Calculated properties

crystal	case	theory	remark	result
amorphous SiO2 surface with an OH density of 4.1 nm⁻²	etch step (*O)Si(OH)3 + H2O(g) → *OH + Si(OH)4(g) (H2O breaking the last Si-O back bond, with a neighbouring group of the surface as the proton's relay; once the site has reacted with 1 H2O), site with one Si atom initially bonded to four O atoms (1.61, 1.62, 1.63, 1.64 Å), 1.45 nm² surface cell	transition-state theory on ωB97M-V//r2SCAN+rVV10 with a CCSD(T) cluster correction	r2SCAN+rVV10 missed its lab check on barriers; a higher saddle may lie on the way; one patch of a glass that a learned potential made; one site of one small amorphous model; the surface is metastable, as it has a lower form	log10 of the rate constant of crossing the barrier in s⁻¹ (from the adsorbed state, 25 °C) -12.4; log10 of the rate constant of crossing the barrier in s⁻¹ (from the adsorbed state, 250 °C) -2.0; log10 of the rate constant of crossing the barrier in s⁻¹ (from the adsorbed state, 600 °C) 3.5
hydroxylated monoclinic ZrO2(-111), with 4.5 bridging OH per nm²	reaction O-H* + Zr(OMe)4 → O-Zr(OMe)3* + MeOH (first ligand exchange), A_cell = 1.33 nm²	transition-state theory on r2SCAN+rVV10	this method missed its lab check on barriers; the products lie above the transition state	log10 of the rate constant of crossing the barrier in s⁻¹ (from the adsorbed state, 100 °C) 3.5; log10 of the rate constant of crossing the barrier in s⁻¹ (from the adsorbed state, 200 °C) 5.3; log10 of the rate constant of crossing the barrier in s⁻¹ (from the adsorbed state, 300 °C) 6.4; log10 of the rate constant of crossing the barrier in s⁻¹ (from the adsorbed state, 400 °C) 7.2
Ge(100)-(2×1), with one H on each dimer atom	etch step (*Ge)2GeF2 + HF(g) + HF(g) → (*Ge)GeF3 + *GeH + HF(g) (HF breaking the Ge-Ge back bond, with a second HF as the proton's relay; once the site has reacted with 1 HF), 1.28 nm² cell	transition-state theory on HSE06-D3(BJ)//r2SCAN+rVV10 with a ωB97M-V cluster correction	r2SCAN+rVV10 missed its lab check on barriers; a lower path may exist	log10 of the rate constant of crossing the barrier in s⁻¹ (from the adsorbed state, 25 °C) -25.2; log10 of the rate constant of crossing the barrier in s⁻¹ (from the adsorbed state, 250 °C) -8.8; log10 of the rate constant of crossing the barrier in s⁻¹ (from the adsorbed state, 600 °C) -0.1
β-phase Si3N4(0001) at coverages of 6.0 NH2 nm⁻² and 6.0 NH nm⁻²	reaction N-H* + InCl3 → N-InCl2* + HCl (first ligand exchange), A_cell = 1.50 nm²	transition-state theory on HSE06-D3(BJ)//r2SCAN+rVV10	r2SCAN+rVV10 missed its lab check on barriers; the products lie above the transition state	log10 of the rate constant of crossing the barrier in s⁻¹ (from the adsorbed state, 100 °C) 2.3; log10 of the rate constant of crossing the barrier in s⁻¹ (from the adsorbed state, 200 °C) 4.3; log10 of the rate constant of crossing the barrier in s⁻¹ (from the adsorbed state, 300 °C) 5.6; log10 of the rate constant of crossing the barrier in s⁻¹ (from the adsorbed state, 400 °C) 6.6
otherwise clean Si0.5Ge0.5(001)-(2×1) strained to the Si lattice constant (−2.0%)	reaction SnH2* → SnH* + H* (decomposition of an adsorbed fragment; the group's H moves to a surface Si atom that is two bonds from its site) bridging the two atoms of one dimer (Si and Si), in-plane supercell area 2.36 nm²	transition-state theory on RPBE//r2SCAN+rVV10	r2SCAN+rVV10 missed its lab check on barriers; may be too high, as neighbouring dimers tilt alike at a saddle; may include a dimer's change of tilt; one random arrangement of the alloy	log10 of the rate constant of crossing the barrier in s⁻¹ (400 °C) 10.1; log10 of the rate constant of crossing the barrier in s⁻¹ (600 °C) 10.7; log10 of the rate constant of crossing the barrier in s⁻¹ (800 °C) 11.1; log10 of the rate constant of crossing the barrier in s⁻¹ (1000 °C) 11.4
Si(111) surface covered with adsorbed hydrogen	reaction Si(SiH3)4(g) + H* → Si(SiH3)3* + SiH4(g) (exchange with a surface group; the two bonds swap partners) at a surface Si atom, in-plane supercell area 1.15 nm²	transition-state theory on r2SCAN+rVV10	not checked against measurements	log10 of the rate constant of crossing the barrier in s⁻¹ (from the adsorbed state, 400 °C) -7.9; log10 of the rate constant of crossing the barrier in s⁻¹ (from the adsorbed state, 600 °C) -3.2; log10 of the rate constant of crossing the barrier in s⁻¹ (from the adsorbed state, 800 °C) -0.2
amorphous Ta2O5 with 4.7 OH per nm²	etch step *Ta + *OH + HF(g) + HF(g) → *Ta-F + HF(g) + H2O(g) (HF turning OH into H2O, with a second HF as the proton's relay), at a site with one Ta that starts bonded to O at 1.88, O at 1.89, O at 1.90, O at 1.91 and O at 2.05 Å, 1.27 nm² cell	transition-state theory on HSE06-D3(BJ)//r2SCAN+rVV10	not checked against measurements; a barrierless path may exist; a higher saddle may lie on the way; a lower path may exist; one patch of a glass that a learned potential made; the products lie above the transition state; the surface is metastable, as it has a lower form	log10 of the rate constant of crossing the barrier in s⁻¹ (from the adsorbed state, 25 °C) 2.8; log10 of the rate constant of crossing the barrier in s⁻¹ (from the adsorbed state, 250 °C) 7.2; log10 of the rate constant of crossing the barrier in s⁻¹ (from the adsorbed state, 600 °C) 9.6
bare SnO2 rutile (110)	etch step Br2(g) → Br (on 1 O) + Br (on 1 Sn) (Br2 breaking its Br-Br bond), A_cell = 1.29 nm²	transition-state theory on HSE06-D3(BJ)//r2SCAN+rVV10	not checked against measurements; may be too low, as electrons may enter the slab's coarsely sampled conduction band; sensitive to the slab's thickness	log10 of the rate constant of crossing the barrier in s⁻¹ (from the adsorbed state, 25 °C) 7.2; log10 of the rate constant of crossing the barrier in s⁻¹ (from the adsorbed state, 250 °C) 9.4; log10 of the rate constant of crossing the barrier in s⁻¹ (from the adsorbed state, 600 °C) 10.6